formula & symmetry & case & theory & remark & result \\
\hline
cubic perovskite strontium ferrate(IV) & Pm-3m, no. 221 & O-site P (P$_{O}$), 1 in 24 & DFT (PBEsol) & - & density of electronic states g(E) within roughly 0.4 eV on either side of the Fermi level 0.337 states/eV per atom; total spin moment per cell 26.56 Bohr magnetons; highest spin magnetic moment among all atomic sites 3.134 Bohr magnetons \\
CdZnSnSe4 & I-4 & Sb substituting for Sn, 1 in 5 & HISS & - & computed largest spacing between adjacent energy levels near the Fermi level 1.115 eV; computed gap between the highest occupied and lowest unoccupied levels 0.598 eV; total spin moment per cell 1 Bohr magnetons; highest spin magnetic moment among all atomic sites 0.145 Bohr magnetons \\
tetragonal La$_2$FeGaC & P4/mmm, no. 123 & - & HSE06 hybrid DFT & doubtful & B$_0$ 74 GPa \\
orthorhombic Cu$_2$Al(001) surface & Cmcm, no. 63 & 10.6 Å film & mBEEF & doubtful: it includes the strain energy of another functional's geometry & specific surface energy 1.24 J m-2 \\
tetragonal La$_2$Ir$_4$AsP$_3$ & P-4m2, no. 115 & - & r2SCAN meta-GGA & - & unit-cell edge length a 4.222 angstrom; lattice parameter c 9.753 angstrom \\
monoclinic Ba$_2$Cu$_2$Cr$_2$TeS$_5$ & Pm, no. 6 & - & DFT (PBEsol) & - & ΔH$_f$ -0.98 eV per atom \\
NaICl2 & P63/mmc & (10-10) surface, 15.2 Å film & HSE06 hybrid DFT & - & specific surface energy 0.07 J m-2 \\
Y2HfRh2 & P4/mbm & (100) surface, 13.9 Å film & DFT-LDA & - & workfunction 3.48 eV \\
rhombohedral Ba$_3$SrMg$_8$ & R3m, no. 160 & neutral Sr vacancy (V$_{Sr}$), 48-atom cell, from the pure elements & MS-PBEl & doubtful: it includes the strain energy of another functional's geometry & ΔE$_f$ 1.47 eV \\
Ba2LaCu5S6 & C2/m & - & r2SCAN meta-GGA & - & computed largest spacing between adjacent energy levels near the Fermi level 1.123 eV; computed gap between the highest occupied and lowest unoccupied levels 1.123 eV \\
rhombohedral Zr$_2$WTi$_2$C$_5$ & R3m, no. 160 & - & HSE06 hybrid DFT & - & density of electronic states g(E) within roughly 0.4 eV on either side of the Fermi level 0.179 states/eV per atom \\
monoclinic Si$_{11}$C$_3$ & Cm, no. 8 & Si-site Sn (Sn$_{Si}$) (site 7 of 11), 1 in 33 & r2SCAN meta-GGA & - & unit-cell edge length a 6.096 angstrom; unit cell dimension b 3.520 angstrom; lattice parameter c 21.15 angstrom; avg. dopant–NN distance (4 neighbors) 2.463 angstrom; relative change in volume per atom 1.296 % \\